Calculated properties

| Compound | Space group | Method | Remark | Maximum local moment m<sub>max</sub> [μB] | net magnetization [T] | Energy by which FM order is favored over the best competing order [meV per magnetic atom] |
|---|---|---|---|---|---|---|
| CrVO<sub>3</sub> | R-3, No. 148 | r2SCAN+U | - | 2.41 | 0.00 | -22 |
| LaCoMnO<sub>6</sub> | P312, No. 149 | r2SCAN+U | the magnetic order is undecided | 2.50 | 0.11 | -122 |